Computed values

According to HSE06, N substituting for O, with H added, near the a-HfO2/a-In2O3 interface (5.5 Å from interface 1 on the amorphous In2O3 side) (remark: one site in one model; one charge is only metastable; the passivant doesn't stay bonded at the defect; a nearby site is lower; a lower state of another sort isn't counted; includes a wider rearrangement of the stack; an unsure charge correction; this method missed its lab check) has a trap energy ET − EV for the +6/+5 transition, with respect to the a-In2O3 valence band of 3.79 eV and a trap energy ET − EV for the +5/+4 transition, with respect to the a-In2O3 valence band of 3.09 eV.